{"compound": "MFM capacitor at V = 0 (film: Pca21 Hf₀.₅Zr₀.₅O₂ (001), both electrodes: Pd (110))", "system": "8 cation planes thick, ordered alloy, fcc Pd strained to the oxide's in-plane lattice, abrupt single-domain model, P relative to fluorite (cubic), interface that P is directed toward", "method": "r²SCAN+rVV10", "remark": "not checked against measurements; an electrode reconstructed", "number of contacts per unit area between film O and electrode Pd atoms [per nm²]": 6.3, "shortest contact distance between film O and electrode Pd atoms [Å]": 2.15, "mean contact distance between the film's oxygen and the electrode's palladium atoms [Å]": 2.20, "number of contacts per unit area between film Zr and electrode Pd atoms [per nm²]": 15.1, "shortest contact distance between film Zr and electrode Pd atoms [Å]": 2.55, "mean contact distance between the film's zirconium and the electrode's palladium atoms [Å]": 3.25}